Simulation summary

crystal & space group & theory & result \\
\hline
La2Rh5Cu2In & P4/mbm & r2SCAN & mean Bader basin volume (La) 19.0 Å³; mean Bader basin volume (Rh) 18.9 Å³; mean Bader basin volume (Cu) 11.8 Å³; mean Bader basin volume (In) 17.9 Å³ \\
Ba₃U₂VO₉ & P-3m1 & r²SCAN+U shifted to the HSE06 gap & refractive index at 589 nm (across c) 2.62; refractive index at 589 nm (along c) 2.95 \\
GdAuSi & P6₃/mmc & r2SCAN & net magnetic moment 2.42 μB per atom \\
TlFe₂Br₆Cl₂ & P-3 & r²SCAN+U+rVV10 shifted to the HSE06 gap & refractive index at long wavelengths 2.15; electronic permittivity 4.63; refractive index at 589 nm 3.00; birefringence at long wavelengths 0.006; birefringence at 589 nm 0.088; onset of direct absorption at 1 per μm 1.77 eV \\
Li₄Ca₃Cr₂N₆ & C2/m & r2SCAN & net magnetic moment 0.00 μB per atom \\
HgPuBr₆ & C2/m & r²SCAN+rVV10 & magnetisation 0.18 T \\
β-Li₃PO₄ & - & r2SCAN & bulk modulus 77 GPa \\
Ba₂PtInO₆ & Fm-3m & r2SCAN & mean Bader basin volume (Ba) 21.7 Å³; mean Bader basin volume (Pt) 11.4 Å³; mean Bader basin volume (In) 10.6 Å³; mean Bader basin volume (O) 12.4 Å³ \\
Rh₂Zn₃Ga₂ & C2/m & r2SCAN & permittivity at 633 nm (ε1) 6.3; permittivity at 633 nm (ε2) 16 \\
Mg4Au5In & P4/mmm & r2SCAN & resistivity times mean free path along worst axis 12.8 ×10⁻¹⁶ Ω m² \\
CdC₅ONH₅Cl₂ & C2/c & r²SCAN+rVV10 & electron mass (at 4° from the normal to the bc plane) 2.0 m_e; electron mass (at 4° from c) 6.2 m_e; electron mass (along b) 37 m_e \\
Ag₆BrCl₅ & P3m1 & r²SCAN+rVV10 shifted to the HSE06 gap & calculated onset above band gap 0.10 eV; onset of direct absorption at 10 per μm 4.53 eV; direct absorption at 589 nm 0.00 per μm; efficiency of an ideal solar cell 0.5 μm thick by direct absorption 11.1 % \\